Computed values

Crystal & Symmetry & Method & Result & experimental value \\
\hline
cubic PbTiO₃ & - & PBE & calculated least direct gap 1.66 eV & - \\
NaC₄N₃ & P-1, No. 2 & r2SCAN & static dielectric constant 3.9 & - \\
K₂Pb(SO₄)₂ & R-3m, No. 166 & r2SCAN & calculated least direct gap 5.33 eV & - \\
CaPt(CN)₂ & Cmcm, No. 63 & r2SCAN & states at Fermi level 0.062 per eV per atom & - \\
InZrF₇ & P2₁, No. 4 & PBE & density 4.35 g/cm³; energy above competing phases 8 meV/atom; cohesive energy 5.00 eV/atom & - \\
Co₂Pa₂O₇ & Fd-3m, No. 227 & r2SCAN+U & volume 12.6 Å³ per atom & - \\
HfAuIn & F-43m, No. 216 & r2SCAN & shear modulus 60 GPa; Young's modulus 155 GPa & - \\
LiLuGe & P6₃mc, No. 186 & r2SCAN & density 7.56 g/cm³; energy above competing phases 31 meV/atom; cohesive energy 3.99 eV/atom; states at Fermi level 0.14 per eV per atom & - \\
LiNiVF₇ & C2, No. 5 & r2SCAN+U & energy above competing phases 14 meV/atom & - \\
Pb₂ZrO₆ & P-31m, No. 162 & HSE06+D3 & calculated band gap 2.24 eV & - \\
NH₄P & P2₁/c, No. 14 & r2SCAN+D4 & calculated band gap 3.82 eV & - \\
CdCl2-type MnCl₂ & - & r2SCAN & density 2.92 g/cm³; energy above competing phases -344 meV/atom; cohesive energy 3.56 eV/atom & density 3.04 g/cm³ (scacchite, X-ray density from cell), cohesive energy 240.4 kcal/mol \\